Q: What does r2SCAN+rVV10 give for the (11-23) facet of Ba3Bi2O8 [R-3m]?
A: The specific surface energy is 0.66 J/m^2.

Q: What does DFT-r2SCAN give for the (112) facet of Mg2MnGa3 [Cmcm]?
A: The specific surface energy is 0.93 J/m^2.

Q: What does DFT-r2SCAN give for the (001) facet of low-temperature V3O5?
A: The specific surface energy is 1.19 J/m^2.

Q: What does DFT-r2SCAN give for the (11-1) facet of Y5Mo2O12 [C2/m]?
A: The specific surface energy is 1.28 J/m^2.

Task: estimate the DFT-r2SCAN result for the (310) facet of Nb3Ir [Pm-3n].
Answer: specific surface energy 2.84 J/m^2

Q: What does DFT-r2SCAN give for the (211) surface of Co3Pt [Pm-3m]?
A: The specific surface energy is 2.34 J/m^2.

Q: What does DFT-r2SCAN give for the (111) facet of L21 Fe2MnSi?
A: The specific surface energy is 2.40 J/m^2.

Task: estimate the DFT-r2SCAN result for the (132) facet of Sc2Ni3Ga5 [Cmc2_1] (ISPIN = 1).
Answer: specific surface energy 1.41 J/m^2

Q: What does DFT-r2SCAN give for the (11-20) surface of ScFeGe [P-62m]?
A: The specific surface energy is 1.63 J/m^2.

Q: What does DFT-r2SCAN give for the (100) surface of Ag2ZnSiTe4 [I-4] (remark: perhaps lowered by a distortion)?
A: The specific surface energy is 0.35 J/m^2.

Q: What does DFT-r2SCAN give for the (001) facet of Sr2MgTeO6 [C2/m]?
A: The specific surface energy is 1.42 J/m^2.

Q: What does r2SCAN+rVV10 give for the (203) facet of wülfingite (Zn(OH)2) (remark: perhaps lowered by a distortion)?
A: The specific surface energy is 0.70 J/m^2.